Simulation summary

* BaBiS2F [P4/nmm], (100)-oriented surface, 4.2 Å film: HSE06 calculated smallest direct gap 2.223 eV
* ZrGeO4 [I4_1/amd], (110)-oriented surface, 9.5 Å film: HSE06 calculated smallest direct gap 5.446 eV
* SrPtH4 [Immm], (001) surface, 14.0 Å film: HSE06 calculated smallest direct gap 2.909 eV
* Ti2Fe3Sb2 [R3m], (11-20) surface, 10.4 Å film: r2SCAN (remark: doubtful: the gap is so narrow that the bands may be crossed or inverted) calculated smallest direct gap 0.172 eV